The (10-11) face of phi-Mn3Al10 was studied in r2SCAN meta-GGA, where its E_surf equals 1.47 J/m^2.

Within r2SCAN meta-GGA, the (112) face of Zn2SiO4 (zinc orthosilicate) [P4122] is found to have an E_surf of 1.31 J/m^2.

The (110) face of Mn3O2Se [C2/c] was studied in r2SCAN meta-GGA, where its E_surf equals 0.35 J/m^2.

The (001) face of MgCN2 (magnesium carbodiimide) [Cmcm] was studied in r2SCAN+rVV10 (remark: may be polar), where its E_surf equals 2.84 J/m^2.